Task: estimate the r2SCAN+U+rVV10 result for Cr(NH₃)F₃ (space group Aem2, no. 39).
Answer: hole effective mass along c 5.7 m0, m*h,b 9.9 m0 and hole effective mass along a 23 m0

Task: estimate the r²SCAN result for HgZrTeO₆ (space group P3̄1c, no. 163).
Answer: mh* (ab plane) 1.4 m0 and hole effective mass along c 1.1 m0